Relaxed structures from a DFT study of these cases:
- interstitial Cl in Ti2AlN (P63/mmc)
- a neutral Al vacancy in Ti2AlN (P63/mmc)
- Cl trapped at a vacancy of Al in Ti2AlN (P63/mmc)
- a neutral N vacancy in Ti2AlN (P63/mmc)
- Cl trapped at a vacancy of N in Ti2AlN (P63/mmc)
- a neutral Ti vacancy in Ti2AlN (P63/mmc)
- Cl trapped at a vacancy of Ti in Ti2AlN (P63/mmc)
- Cl migration by the interstitial mechanism in Ti2AlN (P63/mmc)

They can include metastable forms, forms that only their symmetry keeps from distorting, and reference structures, such as a clean host or a free molecule. Many lattices were held, and may come from another functional. Learned potentials proposed many of the starting structures, and made any amorphous part.

A supercell (32 Al, 1 Cl, 32 N and 64 Ti atoms), relaxed in r2SCAN:
129
Lattice="-5.9597 -10.3225 0 -11.9194 0 0 0 0 -13.6221" pbc="T T T"
N -7.447 -2.579 -13.62
N -4.474 -2.579 -13.62
N -5.96 -0.005 -13.62
Ti -14.876 -8.604 -12.477
Ti -11.924 -8.592 -12.476
Ti -8.97 -8.602 -12.477
Ti -5.964 -8.604 -12.484
Ti -13.408 -6.021 -12.457
Ti -10.438 -6.021 -12.455
Ti -7.468 -6 -12.477
Ti -4.46 -6.001 -12.477
Ti -11.923 -3.449 -12.455
Ti -8.954 -3.449 -12.476
Ti -2.974 -3.45 -12.476
Ti -10.42 -0.887 -12.477
Ti -1.506 -0.887 -12.477
Ti -5.964 -3.454 -12.427
Ti -7.464 -0.858 -12.427
Ti -4.464 -0.857 -12.43
Al -15.882 -9.759 -10.216
Al -7.957 -9.756 -10.216
Al -13.278 -9.413 -10.216
Al -10.562 -9.413 -10.216
Cl -5.96 -8.602 -10.217
Al -14.893 -6.878 -10.216
Al -11.92 -6.862 -10.216
Al -8.946 -6.878 -10.216
Al -5.963 -6.294 -10.216
Al -13.393 -4.311 -10.216
Al -10.445 -4.31 -10.216
Al -7.562 -4.211 -10.216
Al -4.362 -4.212 -10.216
Al -8.917 -1.863 -10.216
Al -3.003 -1.86 -10.216
Al -11.92 -1.728 -10.216
Al -5.96 -1.721 -10.216
Ti -14.876 -8.604 -7.955
Ti -11.924 -8.592 -7.956
Ti -8.97 -8.602 -7.955
Ti -13.408 -6.021 -7.975
Ti -10.438 -6.021 -7.977
Ti -7.468 -6 -7.955
Ti -4.46 -6.001 -7.955
Ti -5.964 -3.454 -8.004
Ti -11.923 -3.449 -7.977
Ti -8.954 -3.449 -7.956
Ti -2.974 -3.45 -7.956
Ti -10.419 -0.887 -7.955
Ti -7.464 -0.858 -8.004
Ti -4.464 -0.857 -8.002
Ti -1.506 -0.887 -7.955
Ti -5.963 -8.605 -7.949
N -16.387 -7.741 -6.801
N -13.406 -7.737 -6.787
N -10.435 -7.737 -6.788
N -7.452 -7.741 -6.801
N -14.893 -5.161 -6.787
N -11.921 -5.162 -6.798
N -8.947 -5.16 -6.787
N -5.96 -5.156 -6.791
N -13.408 -2.588 -6.788
N -10.432 -2.588 -6.786
N -7.447 -2.579 -6.812
N -4.474 -2.579 -6.812
N -11.92 -0.003 -6.801
N -8.935 -0.003 -6.791
N -5.96 -0.005 -6.812
N -2.986 -0.003 -6.791
Ti -16.384 -9.462 -5.633
Ti -13.403 -9.467 -5.628
Ti -10.431 -9.467 -5.627
Ti -7.452 -9.464 -5.633
Ti -14.895 -6.879 -5.627
Ti -11.916 -6.878 -5.625
Ti -8.938 -6.88 -5.627
Ti -5.957 -6.877 -5.633
Ti -13.405 -4.301 -5.625
Ti -10.43 -4.302 -5.624
Ti -7.443 -4.293 -5.628
Ti -4.471 -4.293 -5.628
Ti -11.917 -1.721 -5.627
Ti -8.929 -1.719 -5.628
Ti -5.957 -1.719 -5.649
Ti -2.985 -1.719 -5.627
Al -14.899 -8.609 -3.405
Al -11.919 -8.606 -3.405
Al -8.942 -8.609 -3.405
Al -5.961 -8.603 -3.405
Al -13.409 -6.022 -3.405
Al -10.428 -6.024 -3.405
Al -7.447 -6.02 -3.405
Al -4.475 -6.018 -3.405
Al -11.921 -3.439 -3.405
Al -8.938 -3.44 -3.405
Al -5.96 -3.427 -3.405
Al -2.983 -3.439 -3.405
Al -10.427 -0.859 -3.405
Al -7.438 -0.868 -3.405
Al -4.482 -0.868 -3.405
Al -1.497 -0.859 -3.405
Ti -16.384 -9.462 -1.177
Ti -13.403 -9.468 -1.181
Ti -10.431 -9.468 -1.183
Ti -7.452 -9.464 -1.177
Ti -14.895 -6.879 -1.183
Ti -11.916 -6.878 -1.185
Ti -8.938 -6.88 -1.183
Ti -5.957 -6.877 -1.177
Ti -13.404 -4.301 -1.185
Ti -10.43 -4.301 -1.186
Ti -7.443 -4.293 -1.182
Ti -4.471 -4.293 -1.181
Ti -11.917 -1.721 -1.183
Ti -8.929 -1.719 -1.182
Ti -5.957 -1.719 -1.161
Ti -2.985 -1.719 -1.183
N -16.387 -7.741 -0.008
N -13.406 -7.737 -0.023
N -10.435 -7.737 -0.022
N -7.452 -7.741 -0.009
N -14.893 -5.161 -0.023
N -11.921 -5.162 -0.012
N -8.947 -5.16 -0.023
N -5.96 -5.156 -0.019
N -13.408 -2.587 -0.022
N -10.432 -2.587 -0.023
N -11.92 -0.003 -0.009
N -8.935 -0.003 -0.019
N -2.986 -0.003 -0.019

A supercell (31 Al, 1 Cl, 32 N and 64 Ti atoms), relaxed in r2SCAN:
128
Lattice="-5.9597 -10.3225 0 -11.9194 0 0 0 0 -13.6221" pbc="T T T"
N -13.41 -7.743 -13.617
N -10.431 -7.742 -13.615
N -4.47 -7.742 -13.613
N -11.92 -5.163 -13.615
N -8.938 -5.161 -13.611
N -5.963 -5.161 -13.612
N -2.982 -5.164 -13.613
N -7.45 -2.585 -13.612
N -8.939 -0.001 -13.613
N -5.962 -0.002 -13.614
Ti -8.939 -8.608 -12.457
Ti -5.968 -8.608 -12.456
Ti -11.924 -3.438 -12.457
Ti -2.984 -3.439 -12.457
Ti -10.438 -0.866 -12.456
Ti -4.469 -0.866 -12.457
Ti -1.495 -0.864 -12.454
Ti -14.903 -8.605 -12.446
Ti -11.924 -8.605 -12.445
Ti -13.413 -6.025 -12.445
Ti -10.435 -6.025 -12.447
Ti -7.452 -6.024 -12.444
Ti -4.472 -6.025 -12.445
Ti -8.942 -3.443 -12.444
Ti -5.964 -3.444 -12.443
Ti -7.453 -0.862 -12.445
Al -16.392 -9.464 -10.218
Al -13.409 -9.459 -10.213
Al -10.426 -9.465 -10.219
Al -7.451 -9.461 -10.219
Al -14.896 -6.884 -10.213
Al -11.923 -6.884 -10.214
Al -8.944 -6.89 -10.219
Al -5.958 -6.89 -10.218
Al -13.41 -4.297 -10.219
Al -10.438 -4.302 -10.219
Al -7.449 -4.301 -10.217
Al -4.463 -4.302 -10.218
Al -11.919 -1.723 -10.219
Al -8.945 -1.716 -10.218
Al -5.957 -1.715 -10.218
Al -2.982 -1.722 -10.219
Ti -14.905 -8.606 -7.979
Ti -11.922 -8.605 -7.98
Ti -8.946 -8.607 -7.979
Ti -5.96 -8.608 -7.979
Ti -13.413 -6.022 -7.98
Ti -10.436 -6.026 -7.987
Ti -7.453 -6.027 -7.993
Ti -4.471 -6.026 -7.989
Ti -11.927 -3.444 -7.979
Ti -8.946 -3.441 -7.993
Ti -5.96 -3.442 -7.992
Ti -2.979 -3.444 -7.977
Ti -10.434 -0.858 -7.979
Ti -7.454 -0.86 -7.989
Ti -4.472 -0.859 -7.977
Ti -1.494 -0.863 -7.982
N -7.45 -7.75 -6.809
N -13.41 -7.743 -6.809
N -10.431 -7.743 -6.813
N -4.47 -7.743 -6.813
N -11.921 -5.162 -6.813
N -8.939 -5.161 -6.828
N -5.961 -5.16 -6.828
N -2.98 -5.162 -6.813
N -10.437 -2.577 -6.809
N -7.449 -2.583 -6.828
N -4.462 -2.577 -6.806
N -1.491 -2.578 -6.809
N -8.94 0 -6.813
N -5.961 0 -6.813
N -2.978 -0.002 -6.81
N -0.004 -0.002 -6.809
Ti -7.448 -9.442 -5.655
Ti -5.953 -6.865 -5.65
Ti -11.901 -1.729 -5.655
Ti -8.921 -1.723 -5.65
Ti -16.392 -9.464 -5.619
Ti -13.407 -9.464 -5.639
Ti -10.423 -9.463 -5.62
Ti -14.9 -6.879 -5.639
Ti -11.913 -6.878 -5.637
Ti -8.941 -6.866 -5.65
Ti -13.407 -4.296 -5.62
Ti -10.417 -4.31 -5.65
Ti -7.447 -4.3 -5.649
Ti -4.478 -4.311 -5.65
Ti -5.972 -1.723 -5.649
Ti -2.989 -1.726 -5.649
Al -14.872 -8.587 -3.404
Al -11.951 -8.589 -3.404
Al -9.033 -8.497 -3.413
Al -5.873 -8.495 -3.413
Al -13.413 -6.056 -3.404
Al -10.424 -6.019 -3.406
Al -7.448 -6.01 -3.409
Al -4.476 -6.02 -3.406
Al -11.874 -3.576 -3.413
Al -3.03 -3.572 -3.413
Al -8.928 -3.445 -3.408
Al -5.973 -3.449 -3.408
Al -7.451 -0.867 -3.406
Al -10.293 -0.839 -3.413
Al -4.608 -0.84 -3.412
Cl -1.489 -0.86 -2.857
Ti -13.407 -9.461 -1.171
Ti -16.364 -9.448 -1.172
Ti -10.453 -9.448 -1.173
Ti -7.448 -9.449 -1.178
Ti -14.896 -6.881 -1.171
Ti -11.917 -6.881 -1.172
Ti -8.943 -6.873 -1.167
Ti -5.953 -6.872 -1.166
Ti -13.409 -4.329 -1.173
Ti -10.423 -4.309 -1.167
Ti -7.449 -4.301 -1.169
Ti -4.474 -4.31 -1.166
Ti -11.906 -1.727 -1.178
Ti -8.927 -1.72 -1.166
Ti -5.969 -1.72 -1.166
Ti -2.989 -1.727 -1.178
N -7.451 -7.738 -0.006
N -10.426 -2.585 -0.005
N -4.476 -2.585 -0.006
N -1.491 -2.584 -0.012
N -2.983 -0.001 -0.012
N 0 -0.001 -0.011

A supercell (32 Al, 1 Cl, 31 N and 64 Ti atoms), relaxed in r2SCAN:
128
Lattice="-5.9597 -10.3225 0 -11.9194 0 0 0 0 -13.6221" pbc="T T T"
N -13.403 -7.738 -13.62
N -10.435 -7.738 -13.62
N -11.919 -5.168 -13.62
Ti -14.892 -8.598 -12.448
Ti -11.923 -8.603 -12.445
Ti -8.952 -8.598 -12.449
Ti -5.962 -8.446 -12.354
Ti -13.412 -6.024 -12.445
Ti -10.433 -6.024 -12.446
Ti -7.455 -6.007 -12.445
Ti -4.468 -6.008 -12.446
Ti -11.922 -3.453 -12.449
Ti -8.93 -3.453 -12.445
Ti -2.994 -3.453 -12.446
Ti -5.962 -3.442 -12.447
Ti -10.295 -0.94 -12.354
Ti -7.437 -0.866 -12.446
Ti -4.488 -0.866 -12.446
Ti -1.629 -0.941 -12.354
Al -16.371 -9.452 -10.202
Al -13.412 -9.467 -10.215
Al -10.424 -9.468 -10.215
Al -7.467 -9.453 -10.204
Al -14.905 -6.882 -10.215
Al -11.918 -6.881 -10.216
Al -8.935 -6.883 -10.215
Al -5.958 -6.831 -10.187
Al -13.412 -4.294 -10.215
Al -10.428 -4.296 -10.215
Al -7.45 -4.301 -10.209
Al -4.466 -4.302 -10.21
Al -11.92 -1.74 -10.204
Al -8.895 -1.744 -10.187
Al -5.959 -1.717 -10.21
Al -3.024 -1.746 -10.186
Ti -14.901 -8.603 -7.977
Ti -11.922 -8.604 -7.985
Ti -8.944 -8.603 -7.978
Ti -5.963 -8.602 -7.982
Ti -13.412 -6.023 -7.985
Ti -10.433 -6.023 -7.985
Ti -7.454 -6.02 -7.977
Ti -4.471 -6.02 -7.978
Ti -11.923 -3.444 -7.978
Ti -8.941 -3.445 -7.977
Ti -5.963 -3.443 -7.979
Ti -2.985 -3.446 -7.977
Ti -10.431 -0.863 -7.982
Ti -7.449 -0.862 -7.978
Ti -4.477 -0.862 -7.977
Ti -1.494 -0.863 -7.983
N -13.406 -7.74 -6.814
N -10.431 -7.74 -6.814
N -7.449 -7.741 -6.811
N -4.469 -7.741 -6.811
N -11.919 -5.164 -6.814
N -8.939 -5.161 -6.811
N -5.959 -5.158 -6.808
N -2.979 -5.161 -6.811
N -10.429 -2.581 -6.811
N -7.447 -2.581 -6.808
N -4.472 -2.582 -6.808
N -1.49 -2.581 -6.811
N -8.939 0.001 -6.811
N -5.959 0 -6.811
N -2.98 0 -6.811
N 0 0 -6.811
Ti -16.384 -9.459 -5.639
Ti -13.402 -9.46 -5.645
Ti -10.429 -9.46 -5.644
Ti -7.447 -9.459 -5.64
Ti -14.893 -6.876 -5.645
Ti -11.915 -6.879 -5.643
Ti -8.937 -6.876 -5.645
Ti -5.955 -6.878 -5.645
Ti -13.407 -4.302 -5.644
Ti -10.424 -4.301 -5.645
Ti -7.446 -4.299 -5.637
Ti -4.466 -4.299 -5.637
Ti -11.915 -1.72 -5.64
Ti -8.934 -1.718 -5.645
Ti -5.956 -1.718 -5.637
Ti -2.977 -1.719 -5.645
Al -14.855 -8.576 -3.436
Al -11.92 -8.605 -3.412
Al -8.983 -8.577 -3.436
Al -5.959 -8.582 -3.418
Al -13.412 -6.02 -3.412
Al -10.428 -6.02 -3.413
Al -7.45 -6.026 -3.407
Al -4.466 -6.028 -3.407
Al -11.92 -3.491 -3.436
Al -8.944 -3.439 -3.407
Al -5.96 -3.441 -3.407
Al -2.974 -3.44 -3.407
Al -10.412 -0.87 -3.418
Al -7.454 -0.854 -3.407
Al -4.466 -0.855 -3.407
Al -1.507 -0.87 -3.42
Ti -16.25 -9.382 -1.268
Ti -7.584 -9.382 -1.268
Ti -11.916 -1.877 -1.268
Ti -13.391 -9.456 -1.177
Ti -10.442 -9.456 -1.176
Ti -14.884 -6.869 -1.177
Ti -11.916 -6.88 -1.175
Ti -8.948 -6.869 -1.177
Ti -5.956 -6.869 -1.173
Ti -13.41 -4.314 -1.176
Ti -10.422 -4.315 -1.177
Ti -7.445 -4.298 -1.176
Ti -4.466 -4.298 -1.177
Ti -8.926 -1.724 -1.173
Ti -5.955 -1.719 -1.177
Ti -2.986 -1.724 -1.173
N -7.461 -7.721 0
N -4.458 -7.723 0
N -8.939 -5.161 0
N -5.959 -5.154 -0.003
N -2.979 -5.161 0
N -10.417 -2.601 0
N -7.443 -2.584 -0.002
N -4.475 -2.584 -0.002
N -1.501 -2.6 0
N -8.917 0 0
N -5.959 0 0
N -3.002 0.001 0
Cl 0 0 0

A supercell (32 Al, 1 Cl, 32 N and 63 Ti atoms), relaxed in r2SCAN:
128
Lattice="-5.9597 -10.3225 0 -11.9194 0 0 0 0 -13.6221" pbc="T T T"
N -14.9 -10.312 -13.618
N -8.942 -10.266 -13.603
N -10.429 -7.734 -13.61
N -7.452 -7.734 -13.609
N -11.913 -5.155 -13.603
N -8.939 -5.156 -13.618
N -5.967 -5.155 -13.604
N -2.98 -5.13 -13.604
N -10.425 -2.577 -13.605
N -7.455 -2.577 -13.605
N -5.952 0.001 -13.619
N -0.01 0 -13.616
N -13.322 -2.62 -13.497
N -4.558 -2.616 -13.503
Ti -14.903 -8.591 -12.458
Ti -4.439 -0.874 -12.493
Ti -1.53 -0.874 -12.493
Ti -11.924 -8.604 -12.447
Ti -8.941 -8.566 -12.421
Ti -5.963 -8.603 -12.445
Ti -13.416 -6.015 -12.449
Ti -10.424 -6.019 -12.441
Ti -7.456 -6.019 -12.442
Ti -4.47 -6.014 -12.448
Ti -11.875 -3.463 -12.402
Ti -6.007 -3.463 -12.4
Ti -8.941 -3.441 -12.441
Ti -2.985 -3.406 -12.447
Ti -10.435 -0.851 -12.443
Ti -7.451 -0.85 -12.443
Al -16.38 -9.454 -10.214
Al -13.421 -9.453 -10.215
Al -10.434 -9.467 -10.224
Al -7.449 -9.467 -10.223
Al -14.9 -6.891 -10.219
Al -11.914 -6.883 -10.22
Al -8.94 -6.877 -10.208
Al -5.967 -6.881 -10.219
Al -13.411 -4.303 -10.218
Al -10.408 -4.315 -10.199
Al -7.472 -4.315 -10.199
Al -4.471 -4.301 -10.218
Al -11.924 -1.706 -10.218
Al -8.939 -1.72 -10.214
Al -5.956 -1.705 -10.219
Al -2.982 -1.704 -10.222
Ti -14.903 -8.605 -7.974
Ti -11.928 -8.609 -7.992
Ti -8.944 -8.611 -7.994
Ti -5.961 -8.609 -7.991
Ti -13.415 -6.032 -7.998
Ti -10.427 -6.029 -7.987
Ti -7.46 -6.029 -7.987
Ti -4.474 -6.031 -7.998
Ti -11.92 -3.439 -7.995
Ti -8.944 -3.444 -7.982
Ti -5.967 -3.438 -7.996
Ti -2.984 -3.441 -7.995
Ti -10.433 -0.856 -7.985
Ti -7.454 -0.856 -7.984
Ti -4.475 -0.863 -7.985
Ti -1.494 -0.863 -7.982
N -14.901 -10.317 -6.803
N -16.388 -7.746 -6.809
N -13.412 -7.745 -6.809
N -10.429 -7.742 -6.826
N -7.452 -7.742 -6.826
N -14.9 -5.167 -6.846
N -11.906 -5.168 -6.842
N -8.941 -5.166 -6.816
N -5.975 -5.167 -6.841
N -13.409 -2.583 -6.822
N -10.428 -2.581 -6.821
N -7.453 -2.581 -6.82
N -4.473 -2.583 -6.823
N -11.918 -0.001 -6.818
N -5.964 -0.001 -6.818
N -2.981 -0.007 -6.811
Ti -10.428 -9.451 -5.658
Ti -7.447 -9.451 -5.655
Ti -11.91 -6.879 -5.665
Ti -5.965 -6.879 -5.665
Ti -13.379 -4.315 -5.686
Ti -4.495 -4.314 -5.685
Ti -8.938 -1.72 -5.653
Ti -2.978 -1.732 -5.655
Ti -16.402 -9.466 -5.617
Ti -13.394 -9.466 -5.617
Ti -14.898 -6.863 -5.628
Ti -8.938 -6.892 -5.635
Ti -10.423 -4.302 -5.646
Ti -7.452 -4.301 -5.647
Ti -11.915 -1.726 -5.641
Ti -5.959 -1.725 -5.641
Al -2.983 -3.994 -3.615
Al -14.905 -8.593 -3.401
Al -8.938 -8.644 -3.391
Al -11.922 -8.525 -3.405
Al -5.961 -8.527 -3.405
Al -13.315 -6.087 -3.401
Al -4.566 -6.087 -3.401
Al -10.415 -6.017 -3.405
Al -7.465 -6.017 -3.406
Al -11.89 -3.454 -3.422
Al -5.985 -3.452 -3.421
Al -8.94 -3.443 -3.406
Al -10.364 -0.878 -3.397
Al -7.52 -0.879 -3.398
Al -4.764 -0.651 -3.44
Al -1.2 -0.648 -3.438
Cl -2.969 -2.394 -2.118
Ti -16.39 -9.452 -1.171
Ti -13.407 -9.451 -1.172
Ti -11.913 -6.866 -1.152
Ti -8.937 -6.87 -1.169
Ti -5.961 -6.868 -1.154
Ti -14.898 -6.839 -1.189
Ti -10.426 -4.294 -1.168
Ti -7.449 -4.293 -1.167
Ti -8.939 -1.716 -1.159
Ti -10.412 -9.457 -1.126
Ti -7.466 -9.458 -1.125
Ti -13.405 -4.25 -1.128
Ti -4.473 -4.251 -1.13
Ti -11.921 -1.727 -1.122
Ti -5.957 -1.73 -1.12
N -13.414 -7.729 -0.003
N -4.466 -7.73 -0.001

A supercell (32 Al, 1 Cl, 32 N and 63 Ti atoms), relaxed in r2SCAN:
128
Lattice="-5.9597 -10.3225 0 -11.9194 0 0 0 0 -13.6221" pbc="T T T"
N -14.9 -10.321 -13.615
N -8.942 -10.255 -13.603
N -16.388 -7.744 -13.614
N -13.411 -7.744 -13.616
N -10.429 -7.738 -13.604
N -7.451 -7.738 -13.604
N -11.915 -5.164 -13.604
N -8.939 -5.162 -13.615
N -5.965 -5.164 -13.604
N -13.353 -2.616 -13.607
N -10.426 -2.584 -13.603
N -7.454 -2.585 -13.604
N -4.527 -2.615 -13.606
N -0.009 -0.005 -13.62
Ti -14.903 -8.604 -12.452
Ti -2.983 -3.397 -12.513
Ti -4.434 -0.885 -12.512
Ti -1.532 -0.885 -12.51
Ti -11.924 -8.612 -12.444
Ti -8.94 -8.566 -12.413
Ti -5.962 -8.611 -12.441
Ti -13.42 -6.021 -12.443
Ti -10.427 -6.02 -12.44
Ti -7.456 -6.021 -12.438
Ti -4.466 -6.021 -12.443
Ti -11.888 -3.46 -12.414
Ti -5.994 -3.461 -12.413
Ti -8.941 -3.448 -12.438
Ti -10.438 -0.859 -12.442
Ti -7.447 -0.858 -12.443
Al -16.381 -9.458 -10.211
Al -13.418 -9.458 -10.212
Al -10.431 -9.48 -10.225
Al -7.452 -9.479 -10.224
Al -14.9 -6.892 -10.212
Al -11.918 -6.881 -10.217
Al -8.941 -6.871 -10.204
Al -5.963 -6.879 -10.215
Al -13.425 -4.293 -10.225
Al -10.421 -4.308 -10.204
Al -7.46 -4.308 -10.204
Al -4.456 -4.292 -10.225
Al -11.934 -1.715 -10.224
Al -8.939 -1.725 -10.215
Al -5.946 -1.713 -10.225
Al -2.983 -1.723 -10.237
Ti -14.903 -8.605 -7.969
Ti -11.929 -8.608 -7.99
Ti -8.944 -8.608 -7.992
Ti -5.96 -8.607 -7.99
Ti -13.419 -6.027 -7.99
Ti -10.432 -6.023 -7.985
Ti -7.456 -6.023 -7.985
Ti -4.47 -6.026 -7.989
Ti -11.927 -3.442 -7.992
Ti -8.944 -3.446 -7.985
Ti -5.961 -3.442 -7.995
Ti -2.985 -3.438 -7.981
Ti -10.434 -0.858 -7.99
Ti -7.454 -0.858 -7.989
Ti -4.47 -0.866 -7.981
Ti -1.499 -0.866 -7.979
N -14.901 -10.32 -6.805
N -16.388 -7.744 -6.805
N -13.413 -7.744 -6.805
N -10.429 -7.738 -6.827
N -7.452 -7.738 -6.827
N -11.917 -5.163 -6.827
N -8.941 -5.162 -6.812
N -5.966 -5.163 -6.826
N -2.981 -5.163 -6.822
N -10.427 -2.585 -6.827
N -7.454 -2.585 -6.827
N -4.465 -2.578 -6.812
N -1.498 -2.578 -6.811
N -5.962 0 -6.823
N -2.982 -0.009 -6.812
N -0.001 -0.001 -6.824
Ti -10.428 -9.45 -5.657
Ti -7.448 -9.45 -5.657
Ti -11.911 -6.877 -5.66
Ti -5.965 -6.877 -5.659
Ti -13.398 -4.306 -5.656
Ti -4.477 -4.305 -5.657
Ti -11.908 -1.726 -5.657
Ti -8.938 -1.727 -5.659
Ti -5.967 -1.726 -5.658
Ti -16.402 -9.47 -5.616
Ti -13.394 -9.469 -5.614
Ti -14.897 -6.865 -5.614
Ti -8.938 -6.882 -5.641
Ti -10.43 -4.299 -5.641
Ti -7.445 -4.298 -5.641
Ti -2.977 -1.718 -5.602
Al -2.986 -3.891 -3.47
Al -4.866 -0.639 -3.472
Al -1.1 -0.636 -3.471
Al -14.905 -8.605 -3.399
Al -8.935 -8.596 -3.409
Al -11.939 -8.506 -3.401
Al -5.944 -8.507 -3.4
Al -13.336 -6.087 -3.401
Al -4.547 -6.087 -3.4
Al -10.422 -6.017 -3.402
Al -7.458 -6.017 -3.403
Al -8.94 -3.45 -3.403
Al -11.914 -3.439 -3.407
Al -5.962 -3.442 -3.407
Al -10.338 -0.894 -3.4
Al -7.545 -0.896 -3.4
Cl -2.978 -1.705 -2.454
Ti -16.39 -9.463 -1.174
Ti -13.406 -9.464 -1.175
Ti -14.899 -6.879 -1.175
Ti -11.912 -6.878 -1.154
Ti -8.937 -6.872 -1.167
Ti -5.963 -6.88 -1.155
Ti -10.419 -4.304 -1.167
Ti -7.455 -4.304 -1.167
Ti -8.939 -1.725 -1.155
Ti -10.416 -9.443 -1.125
Ti -7.461 -9.443 -1.124
Ti -13.385 -4.301 -1.124
Ti -4.495 -4.301 -1.125
Ti -11.905 -1.74 -1.123
Ti -5.971 -1.743 -1.125
N -2.98 -5.153 0.001
N -5.952 -0.005 0

A supercell (32 Al, 1 Cl, 32 N and 63 Ti atoms), relaxed in r2SCAN:
128
Lattice="-5.9597 -10.3225 0 -11.9194 0 0 0 0 -13.6221" pbc="T T T"
N -14.908 -10.318 -13.62
N -8.939 -10.258 -13.594
N -10.433 -7.733 -13.61
N -7.455 -7.734 -13.604
N -4.471 -7.74 -13.619
N -11.924 -5.156 -13.61
N -8.945 -5.156 -13.619
N -5.969 -5.16 -13.605
N -2.983 -5.141 -13.614
N -10.435 -2.577 -13.609
N -7.459 -2.58 -13.61
N -4.524 -2.614 -13.593
N -0.018 -0.006 -13.613
N -13.326 -2.629 -13.45
Ti -14.906 -8.6 -12.456
Ti -2.997 -3.406 -12.47
Ti -4.437 -0.882 -12.506
Ti -1.532 -0.867 -12.471
Ti -11.925 -8.608 -12.447
Ti -8.947 -8.562 -12.414
Ti -5.964 -8.605 -12.441
Ti -13.421 -6.017 -12.447
Ti -10.43 -6.02 -12.442
Ti -7.457 -6.018 -12.442
Ti -4.471 -6.019 -12.442
Ti -11.877 -3.467 -12.399
Ti -5.998 -3.456 -12.413
Ti -8.942 -3.443 -12.443
Ti -10.441 -0.857 -12.447
Ti -7.449 -0.855 -12.448
Al -16.38 -9.457 -10.214
Al -13.418 -9.456 -10.213
Al -10.435 -9.475 -10.225
Al -7.453 -9.461 -10.219
Al -14.898 -6.891 -10.215
Al -11.916 -6.883 -10.218
Al -8.939 -6.87 -10.206
Al -5.966 -6.877 -10.217
Al -13.419 -4.306 -10.216
Al -10.404 -4.317 -10.197
Al -7.458 -4.308 -10.205
Al -4.47 -4.297 -10.22
Al -11.92 -1.71 -10.215
Al -8.936 -1.721 -10.217
Al -5.95 -1.708 -10.225
Al -2.993 -1.713 -10.225
Ti -14.902 -8.604 -7.971
Ti -11.926 -8.607 -7.986
Ti -8.946 -8.608 -7.994
Ti -5.959 -8.606 -7.993
Ti -13.415 -6.029 -7.989
Ti -10.428 -6.03 -7.984
Ti -7.455 -6.022 -7.987
Ti -4.469 -6.027 -7.993
Ti -11.92 -3.444 -7.992
Ti -8.935 -3.444 -7.984
Ti -5.96 -3.438 -7.994
Ti -2.982 -3.441 -7.988
Ti -10.429 -0.857 -7.989
Ti -7.452 -0.857 -7.986
Ti -4.474 -0.862 -7.985
Ti -1.494 -0.863 -7.986
N -14.899 -10.318 -6.804
N -11.923 -10.32 -6.815
N -16.386 -7.743 -6.808
N -13.413 -7.744 -6.804
N -10.43 -7.742 -6.819
N -7.451 -7.736 -6.831
N -14.897 -5.164 -6.83
N -11.91 -5.165 -6.831
N -8.933 -5.165 -6.814
N -5.966 -5.163 -6.831
N -13.406 -2.583 -6.821
N -10.421 -2.586 -6.83
N -7.449 -2.58 -6.819
N -4.467 -2.577 -6.818
N -11.917 0 -6.829
N -2.982 -0.004 -6.818
Ti -7.449 -9.446 -5.667
Ti -11.913 -6.876 -5.655
Ti -5.964 -6.876 -5.666
Ti -13.39 -4.308 -5.658
Ti -10.413 -4.307 -5.655
Ti -4.48 -4.305 -5.67
Ti -11.903 -1.728 -5.657
Ti -8.938 -1.723 -5.654
Ti -2.97 -1.722 -5.652
Ti -16.403 -9.468 -5.619
Ti -13.397 -9.466 -5.614
Ti -10.427 -9.456 -5.648
Ti -14.898 -6.862 -5.618
Ti -8.934 -6.89 -5.636
Ti -7.436 -4.294 -5.635
Ti -5.96 -1.72 -5.646
Al -3.017 -3.899 -3.518
Al -1.119 -0.605 -3.512
Al -14.905 -8.602 -3.398
Al -8.935 -8.635 -3.395
Al -11.933 -8.526 -3.401
Al -5.946 -8.499 -3.402
Al -13.346 -6.069 -3.396
Al -4.553 -6.087 -3.402
Al -10.418 -6.024 -3.405
Al -7.458 -6.014 -3.403
Al -11.845 -3.482 -3.443
Al -8.93 -3.449 -3.405
Al -5.929 -3.425 -3.396
Al -10.36 -0.89 -3.394
Al -7.52 -0.888 -3.401
Al -4.783 -0.682 -3.423
Cl -2.521 -1.999 -2.186
Ti -16.404 -9.463 -1.176
Ti -13.411 -9.458 -1.171
Ti -14.904 -6.863 -1.178
Ti -11.92 -6.866 -1.155
Ti -8.942 -6.868 -1.168
Ti -5.965 -6.876 -1.156
Ti -10.438 -4.291 -1.169
Ti -7.459 -4.298 -1.168
Ti -8.951 -1.721 -1.157
Ti -10.413 -9.454 -1.125
Ti -7.467 -9.443 -1.118
Ti -4.495 -4.29 -1.12
Ti -13.414 -4.247 -1.143
Ti -11.966 -1.739 -1.142
Ti -5.955 -1.737 -1.125
N -13.416 -7.735 0.001
N -5.953 -0.003 -0.002
